isolated neutral Cu–Br diatomic system, lowest-energy state found, with respect to the isolated atoms; scalar-relativistic LDA (remark: not checked against measurements); interaction potential at an internuclear distance of 2 Å: -3.969 eV
single gas-phase pair of neutral As atoms, lowest-energy state found, with respect to the isolated atoms; scalar-relativistic r²SCAN (remark: not checked against measurements); interaction potential at an internuclear distance of 1.2 Å: 46.11 eV; interaction potential at an internuclear distance of 1.3 Å: 28.39 eV; interaction potential at an internuclear distance of 1.4 Å: 16.53 eV; interaction potential at an internuclear distance of 1.5 Å: 8.586 eV; interaction potential at an internuclear distance of 1.6 Å: 3.354 eV; interaction potential at an internuclear distance of 1.8 Å: -2.040 eV
isolated neutral Sc–Zn diatomic system, lowest-energy state found, with respect to the isolated atoms; scalar-relativistic ωB97M-V (remark: not checked against measurements); interaction potential at an internuclear distance of 0.2 Å: 11548.2 eV; interaction potential at an internuclear distance of 0.25 Å: 7029.0 eV; interaction potential at an internuclear distance of 0.3 Å: 4527.9 eV; interaction potential at an internuclear distance of 0.35 Å: 3080.1 eV; interaction potential at an internuclear distance of 0.4 Å: 2194.8 eV; interaction potential at an internuclear distance of 0.45 Å: 1598.2 eV
isolated neutral Na–Co diatomic system, lowest-energy state found, with respect to the isolated atoms; scalar-relativistic LDA (remark: not checked against measurements); interaction potential at an internuclear distance of 1 Å: 45.14 eV; interaction potential at an internuclear distance of 1.1 Å: 27.12 eV; interaction potential at an internuclear distance of 1.2 Å: 16.42 eV; interaction potential at an internuclear distance of 1.3 Å: 10.17 eV; interaction potential at an internuclear distance of 1.4 Å: 6.257 eV; interaction potential at an internuclear distance of 1.5 Å: 3.644 eV
isolated neutral Sb–Ta diatomic system, lowest-energy state found, with respect to the isolated atoms; scalar-relativistic ωB97M-V (remark: not checked against measurements); interaction potential at an internuclear distance of 0.9 Å: 449.6 eV; interaction potential at an internuclear distance of 1 Å: 286.3 eV
isolated neutral Fe–Ag diatomic system, lowest-energy state found, with respect to the isolated atoms; scalar-relativistic r²SCAN (remark: not checked against measurements); interaction potential at an internuclear distance of 0.7 Å: 568.3 eV; interaction potential at an internuclear distance of 0.8 Å: 331.5 eV; interaction potential at an internuclear distance of 0.9 Å: 202.8 eV; interaction potential at an internuclear distance of 1 Å: 128.1 eV; interaction potential at an internuclear distance of 1.1 Å: 82.44 eV; interaction potential at an internuclear distance of 1.2 Å: 52.96 eV
isolated neutral V–Mn diatomic system, lowest-energy state found, with respect to the isolated atoms; scalar-relativistic LDA (remark: not checked against measurements); interaction potential at an internuclear distance of 0.5 Å: 1039.3 eV; interaction potential at an internuclear distance of 0.6 Å: 520.6 eV; interaction potential at an internuclear distance of 0.7 Å: 269.7 eV; interaction potential at an internuclear distance of 0.8 Å: 145.2 eV; interaction potential at an internuclear distance of 0.9 Å: 79.59 eV; interaction potential at an internuclear distance of 1 Å: 42.30 eV
isolated neutral Kr–Mo diatomic system, lowest-energy state found, with respect to the isolated atoms; scalar-relativistic Hartree-Fock (remark: not checked against measurements); interaction potential at an internuclear distance of 2.2 Å: 3.032 eV; interaction potential at an internuclear distance of 2.4 Å: 1.679 eV; interaction potential at an internuclear distance of 2.6 Å: 0.987 eV; interaction potential at an internuclear distance of 2.8 Å: 0.614 eV; interaction potential at an internuclear distance of 3 Å: 0.399 eV; interaction potential at an internuclear distance of 3.25 Å: 0.240 eV
isolated neutral Rb–Ta diatomic system, lowest-energy state found, with respect to the isolated atoms; scalar-relativistic PBE0 (remark: not checked against measurements; lacks spin-orbit coupling, which matters here); interaction potential at an internuclear distance of 1.1 Å: 145.6 eV; interaction potential at an internuclear distance of 1.2 Å: 96.34 eV; interaction potential at an internuclear distance of 1.3 Å: 64.47 eV; interaction potential at an internuclear distance of 1.4 Å: 43.16 eV; interaction potential at an internuclear distance of 1.5 Å: 29.01 eV; interaction potential at an internuclear distance of 1.6 Å: 19.49 eV
isolated neutral Xe–Cs diatomic system, lowest-energy state found, with respect to the isolated atoms; scalar-relativistic LDA (remark: not checked against measurements); interaction potential at an internuclear distance of 3.75 Å: -0.028 eV; interaction potential at an internuclear distance of 4 Å: -0.048 eV
isolated neutral Cl–K diatomic system, lowest-energy state found, with respect to the isolated atoms; scalar-relativistic PBE0 (remark: not checked against measurements); interaction potential at an internuclear distance of 0.15 Å: 11259.0 eV; interaction potential at an internuclear distance of 0.2 Å: 6465.0 eV; interaction potential at an internuclear distance of 0.25 Å: 4122.2 eV; interaction potential at an internuclear distance of 0.3 Å: 2840.3 eV; interaction potential at an internuclear distance of 0.35 Å: 1959.1 eV; interaction potential at an internuclear distance of 0.4 Å: 1389.5 eV
isolated neutral O–Sn diatomic system, lowest-energy state found, with respect to the isolated atoms; scalar-relativistic PBE0 (remark: not checked against measurements); interaction potential at an internuclear distance of 0.5 Å: 817.8 eV; interaction potential at an internuclear distance of 0.6 Å: 456.5 eV; interaction potential at an internuclear distance of 0.7 Å: 267.0 eV; interaction potential at an internuclear distance of 0.8 Å: 162.5 eV; interaction potential at an internuclear distance of 0.9 Å: 101.8 eV; interaction potential at an internuclear distance of 1 Å: 64.08 eV
an isolated pair of neutral N and Cu atoms, lowest electronic state found, relative to the separate atoms; scalar-relativistic r²SCAN (remark: not checked against measurements); interaction potential at an internuclear distance of 0.4 Å: 814.5 eV; interaction potential at an internuclear distance of 0.45 Å: 569.7 eV; interaction potential at an internuclear distance of 0.5 Å: 401.1 eV; interaction potential at an internuclear distance of 0.6 Å: 208.5 eV; interaction potential at an internuclear distance of 0.7 Å: 115.8 eV; interaction potential at an internuclear distance of 0.8 Å: 67.33 eV
isolated neutral Ga–W diatomic system, lowest-energy state found, with respect to the isolated atoms; scalar-relativistic r²SCAN (remark: not checked against measurements); interaction potential at an internuclear distance of 0.8 Å: 453.2 eV; interaction potential at an internuclear distance of 0.9 Å: 273.7 eV
isolated neutral C–As diatomic system, lowest-energy state found, with respect to the isolated atoms; scalar-relativistic LDA (remark: not checked against measurements); interaction potential at an internuclear distance of 0.4 Å: 808.7 eV; interaction potential at an internuclear distance of 0.45 Å: 573.8 eV; interaction potential at an internuclear distance of 0.5 Å: 415.1 eV; interaction potential at an internuclear distance of 0.6 Å: 230.6 eV; interaction potential at an internuclear distance of 0.7 Å: 136.6 eV; interaction potential at an internuclear distance of 0.8 Å: 83.44 eV
isolated neutral Cs–Re diatomic system, lowest-energy state found, with respect to the isolated atoms; scalar-relativistic MP2 (remark: not checked against measurements; lacks spin-orbit coupling, which matters here); interaction potential at an internuclear distance of 1.2 Å: 141.5 eV; interaction potential at an internuclear distance of 1.3 Å: 93.50 eV; interaction potential at an internuclear distance of 1.4 Å: 61.87 eV; interaction potential at an internuclear distance of 1.5 Å: 41.21 eV; interaction potential at an internuclear distance of 1.6 Å: 27.28 eV; interaction potential at an internuclear distance of 1.8 Å: 11.50 eV
an isolated pair of neutral Rh and Cs atoms, lowest electronic state found, relative to the separate atoms; scalar-relativistic PBE0 (remark: not checked against measurements); interaction potential at an internuclear distance of 0.8 Å: 680.2 eV; interaction potential at an internuclear distance of 0.9 Å: 432.7 eV; interaction potential at an internuclear distance of 1 Å: 273.3 eV; interaction potential at an internuclear distance of 1.1 Å: 171.6 eV; interaction potential at an internuclear distance of 1.2 Å: 107.6 eV; interaction potential at an internuclear distance of 1.3 Å: 67.38 eV
isolated neutral C–Y diatomic system, lowest-energy state found, with respect to the isolated atoms; scalar-relativistic CCSD(T) (remark: not checked against measurements); interaction potential at an internuclear distance of 0.9 Å: 65.21 eV; interaction potential at an internuclear distance of 1 Å: 38.33 eV; interaction potential at an internuclear distance of 1.1 Å: 22.54 eV; interaction potential at an internuclear distance of 1.2 Å: 12.18 eV; interaction potential at an internuclear distance of 1.3 Å: 6.154 eV; interaction potential at an internuclear distance of 1.4 Å: 2.407 eV
an isolated pair of neutral Se atoms, lowest electronic state found, relative to the separate atoms; scalar-relativistic r²SCAN (remark: not checked against measurements); interaction potential at an internuclear distance of 0.25 Å: 11679.9 eV; interaction potential at an internuclear distance of 0.3 Å: 7526.4 eV; interaction potential at an internuclear distance of 0.35 Å: 5026.3 eV; interaction potential at an internuclear distance of 0.4 Å: 3515.0 eV; interaction potential at an internuclear distance of 0.45 Å: 2508.2 eV; interaction potential at an internuclear distance of 0.5 Å: 1831.5 eV
isolated neutral O–Cs diatomic system, lowest-energy state found, with respect to the isolated atoms; scalar-relativistic MP2 (remark: not checked against measurements); interaction potential at an internuclear distance of 0.2 Å: 7995.8 eV; interaction potential at an internuclear distance of 0.25 Å: 4926.0 eV; interaction potential at an internuclear distance of 0.3 Å: 3256.0 eV; interaction potential at an internuclear distance of 0.35 Å: 2272.0 eV; interaction potential at an internuclear distance of 0.4 Å: 1630.2 eV; interaction potential at an internuclear distance of 0.45 Å: 1183.4 eV
an isolated pair of neutral Se and Ir atoms, lowest electronic state found, relative to the separate atoms; scalar-relativistic ωB97M-V (remark: not checked against measurements; lacks spin-orbit coupling, which matters here); interaction potential at an internuclear distance of 1.8 Å: -0.260 eV; interaction potential at an internuclear distance of 2 Å: -3.042 eV
an isolated pair of neutral Be and Ir atoms, lowest electronic state found, relative to the separate atoms; scalar-relativistic ωB97M-V (remark: not checked against measurements; lacks spin-orbit coupling, which matters here); interaction potential at an internuclear distance of 1.3 Å: 6.421 eV; interaction potential at an internuclear distance of 1.4 Å: 2.609 eV; interaction potential at an internuclear distance of 1.5 Å: 0.225 eV; interaction potential at an internuclear distance of 1.6 Å: -1.210 eV
isolated neutral As–Hg diatomic system, lowest-energy state found, with respect to the isolated atoms; scalar-relativistic PBE0 (remark: not checked against measurements); interaction potential at an internuclear distance of 0.8 Å: 571.7 eV; interaction potential at an internuclear distance of 0.9 Å: 353.9 eV; interaction potential at an internuclear distance of 1 Å: 221.3 eV; interaction potential at an internuclear distance of 1.1 Å: 138.6 eV; interaction potential at an internuclear distance of 1.2 Å: 87.74 eV; interaction potential at an internuclear distance of 1.3 Å: 56.12 eV
isolated neutral K–Ca diatomic system, lowest-energy state found, with respect to the isolated atoms; scalar-relativistic Hartree-Fock (remark: not checked against measurements); interaction potential at an internuclear distance of 0.2 Å: 7451.6 eV; interaction potential at an internuclear distance of 0.25 Å: 4814.3 eV; interaction potential at an internuclear distance of 0.3 Å: 3201.8 eV; interaction potential at an internuclear distance of 0.35 Å: 2196.8 eV; interaction potential at an internuclear distance of 0.4 Å: 1567.2 eV; interaction potential at an internuclear distance of 0.45 Å: 1155.6 eV
isolated neutral Br–Zr diatomic system, lowest-energy state found, with respect to the isolated atoms; scalar-relativistic r²SCAN (remark: not checked against measurements; r2SCAN's free Zr atom has a configuration that isn't the lowest in CCSD(T)); interaction potential at an internuclear distance of 1.6 Å: 13.27 eV; interaction potential at an internuclear distance of 1.8 Å: 3.022 eV; interaction potential at an internuclear distance of 2 Å: -1.670 eV; interaction potential at an internuclear distance of 2.2 Å: -3.595 eV
isolated neutral O–Kr diatomic system, lowest-energy state found, with respect to the isolated atoms; scalar-relativistic r²SCAN (remark: not checked against measurements); interaction potential at an internuclear distance of 2.8 Å: -0.009 eV
isolated neutral N–Tl diatomic system, lowest-energy state found, with respect to the isolated atoms; scalar-relativistic CCSD(T) (remark: not checked against measurements; lacks spin-orbit coupling, which matters here); interaction potential at an internuclear distance of 0.8 Å: 172.7 eV; interaction potential at an internuclear distance of 0.9 Å: 105.5 eV; interaction potential at an internuclear distance of 1 Å: 65.18 eV; interaction potential at an internuclear distance of 1.1 Å: 40.11 eV; interaction potential at an internuclear distance of 1.2 Å: 24.32 eV; interaction potential at an internuclear distance of 1.3 Å: 14.37 eV
an isolated pair of neutral K and In atoms, lowest electronic state found, relative to the separate atoms; scalar-relativistic MP2 (remark: not checked against measurements); interaction potential at an internuclear distance of 1.3 Å: 48.42 eV; interaction potential at an internuclear distance of 1.4 Å: 33.87 eV; interaction potential at an internuclear distance of 1.5 Å: 23.85 eV; interaction potential at an internuclear distance of 1.6 Å: 16.92 eV; interaction potential at an internuclear distance of 1.8 Å: 8.712 eV; interaction potential at an internuclear distance of 2 Å: 4.542 eV
isolated neutral Cd–In diatomic system, lowest-energy state found, with respect to the isolated atoms; scalar-relativistic ωB97M-V (remark: not checked against measurements); interaction potential at an internuclear distance of 1.4 Å: 50.06 eV; interaction potential at an internuclear distance of 1.5 Å: 33.12 eV; interaction potential at an internuclear distance of 1.6 Å: 21.95 eV; interaction potential at an internuclear distance of 1.8 Å: 9.709 eV; interaction potential at an internuclear distance of 2 Å: 4.254 eV; interaction potential at an internuclear distance of 2.2 Å: 1.750 eV
isolated neutral C–S diatomic system, lowest-energy state found, with respect to the isolated atoms; scalar-relativistic r²SCAN (remark: not checked against measurements); interaction potential at an internuclear distance of 0.35 Å: 702.4 eV; interaction potential at an internuclear distance of 0.4 Å: 498.5 eV; interaction potential at an internuclear distance of 0.45 Å: 363.4 eV; interaction potential at an internuclear distance of 0.5 Å: 272.2 eV; interaction potential at an internuclear distance of 0.6 Å: 164.1 eV; interaction potential at an internuclear distance of 0.7 Å: 105.5 eV
isolated neutral Cl–Te diatomic system, lowest-energy state found, with respect to the isolated atoms; scalar-relativistic MP2 (remark: not checked against measurements); interaction potential at an internuclear distance of 0.4 Å: 2934.1 eV; interaction potential at an internuclear distance of 0.45 Å: 2135.3 eV; interaction potential at an internuclear distance of 0.5 Å: 1601.9 eV; interaction potential at an internuclear distance of 0.6 Å: 951.8 eV; interaction potential at an internuclear distance of 0.7 Å: 568.7 eV; interaction potential at an internuclear distance of 0.8 Å: 353.6 eV
isolated neutral Cl–Bi diatomic system, lowest-energy state found, with respect to the isolated atoms; scalar-relativistic CCSD(T) (remark: not checked against measurements; lacks spin-orbit coupling, which matters here); interaction potential at an internuclear distance of 1.6 Å: 14.27 eV; interaction potential at an internuclear distance of 1.8 Å: 4.047 eV; interaction potential at an internuclear distance of 2 Å: -0.513 eV; interaction potential at an internuclear distance of 2.2 Å: -2.324 eV